compound	space group	functional	result
C$_6$H$_4$FeN$_3$O$_4$S	P$\bar{1}$	r2SCAN+rVV10	N 2p orbital occupancy per atom 2.5; mean energy of the filled nitrogen 2p states measured from the valence band edge -7.20 eV; H 1s orbital occupancy per atom 0.7; mean energy of the filled hydrogen 1s states measured from the valence band edge -6.27 eV; S 3p orbital occupancy per atom 4.2; mean energy of the filled sulfur 3p states measured from the valence band edge -3.51 eV
CuZnCoF$_6$	C2/c	r2SCAN+U	Cu 3d orbital occupancy per atom 9.1; mean energy of the filled copper 3d states measured from the valence band edge -1.99 eV; Zn 3d orbital occupancy per atom 9.9; mean energy of the filled zinc 3d states measured from the valence band edge -4.49 eV; Co 3d orbital occupancy per atom 7.1; mean energy of the filled cobalt 3d states measured from the valence band edge -2.42 eV
C$_{20}$H$_{26}$CdN$_4$O$_{12}$S$_2$	P$\bar{1}$	r2SCAN+rVV10	C 2p orbital occupancy per atom 2.8; mean energy of the filled carbon 2p states measured from the valence band edge -4.71 eV; O 2p orbital occupancy per atom 5.0; mean energy of the filled oxygen 2p states measured from the valence band edge -2.76 eV; S 3p orbital occupancy per atom 1.2; mean energy of the filled sulfur 3p states measured from the valence band edge -5.66 eV
Er$_8$CoGa$_3$	P6$_3$mc	r²SCAN	Ga 4p orbital occupancy per atom 2.6; centre of gravity of the occupied Ga 4p states with respect to the Fermi energy -1.92 eV
Cs$_3$Hg$_2$CdBr$_9$	P$\bar{3}$m1	r2SCAN+rVV10	Br 4p orbital occupancy per atom 5.6; centre of gravity of the occupied Br 4p states with respect to the Fermi energy -1.58 eV
Sc$_4$HfCo$_5$	P4/mmm	r²SCAN	Sc 3d orbital occupancy per atom 2.0; centre of gravity of the occupied Sc 3d states with respect to the Fermi energy -1.68 eV; Hf 5d orbital occupancy per atom 3.2; centre of gravity of the occupied Hf 5d states with respect to the Fermi energy -2.50 eV; Co 3d orbital occupancy per atom 7.9; centre of gravity of the occupied Co 3d states with respect to the Fermi energy -1.73 eV
SbXe2F9	Cc	r2SCAN+rVV10	F 2p orbital occupancy per atom 5.5; mean energy of the filled fluorine 2p states measured from the valence band edge -2.18 eV
C$_{17}$H$_{15}$BrO$_4$	P$\bar{1}$	r2SCAN+rVV10	Br 4p orbital occupancy per atom 5.0; mean energy of the filled bromine 4p states measured from the valence band edge -1.87 eV
Na$_2$LiAlF$_6$	P2$_1$/c	r²SCAN	Al 3p orbital occupancy per atom 0.5; mean energy of the filled aluminum 3p states measured from the valence band edge -2.70 eV; F 2p orbital occupancy per atom 5.7; mean energy of the filled fluorine 2p states measured from the valence band edge -1.35 eV
Co$_3$Mn$_3$Sn$_2$O$_{16}$	Cm	r2SCAN+U	Co 3d orbital occupancy per atom 6.9; mean energy of the filled cobalt 3d states measured from the valence band edge -3.28 eV; Mn 3d orbital occupancy per atom 4.8; mean energy of the filled manganese 3d states measured from the valence band edge -3.66 eV; Sn 5s orbital occupancy per atom 0.6; mean energy of the filled tin 5s states measured from the valence band edge -6.46 eV
Sc$_2$Zn$_{16}$Si	R3m	r²SCAN	Sc 3d orbital occupancy per atom 2.4; centre of gravity of the occupied Sc 3d states with respect to the Fermi energy -1.89 eV; Zn 3d orbital occupancy per atom 10; centre of gravity of the occupied Zn 3d states with respect to the Fermi energy -8.09 eV; Si 3p orbital occupancy per atom 3.9; centre of gravity of the occupied Si 3p states with respect to the Fermi energy -3.91 eV
Cs$_2$B$_2$S$_3$O$_{13}$	P2$_1$/c	r²SCAN	Cs 5p orbital occupancy per atom 6.0; mean energy of the filled cesium 5p states measured from the valence band edge -5.26 eV; B 2p orbital occupancy per atom 1.1; mean energy of the filled boron 2p states measured from the valence band edge -6.67 eV; S 3p orbital occupancy per atom 1.3; mean energy of the filled sulfur 3p states measured from the valence band edge -6.17 eV
Mg$_{13}$Ir$_3$	R$\bar{3}$c	r²SCAN	Ir 5d orbital occupancy per atom 8.8; centre of gravity of the occupied Ir 5d states with respect to the Fermi energy -2.30 eV
C$_{16}$H$_{20}$Mo$_6$N$_6$O$_{22}$Zn	P$\bar{1}$	r2SCAN+rVV10	Zn 3d orbital occupancy per atom 9.9; mean energy of the filled zinc 3d states measured from the valence band edge -3.77 eV; Mo 4d orbital occupancy per atom 3.4; mean energy of the filled molybdenum 4d states measured from the valence band edge -4.12 eV; C 2p orbital occupancy per atom 2.8; mean energy of the filled carbon 2p states measured from the valence band edge -4.65 eV
Ti$_6$CTe	R$\bar{3}$m	r²SCAN	Ti 3d orbital occupancy per atom 3.0; centre of gravity of the occupied Ti 3d states with respect to the Fermi energy -1.67 eV; C 2p orbital occupancy per atom 3.4; centre of gravity of the occupied C 2p states with respect to the Fermi energy -3.96 eV; Te 5s orbital occupancy per atom 1.6; centre of gravity of the occupied Te 5s states with respect to the Fermi energy -13.42 eV
TiWCr	I4mm	r²SCAN	Ti 3d orbital occupancy per atom 2.9; centre of gravity of the occupied Ti 3d states with respect to the Fermi energy -1.53 eV; W 5d orbital occupancy per atom 5.0; centre of gravity of the occupied W 5d states with respect to the Fermi energy -2.26 eV; Cr 3d orbital occupancy per atom 5.3; centre of gravity of the occupied Cr 3d states with respect to the Fermi energy -1.52 eV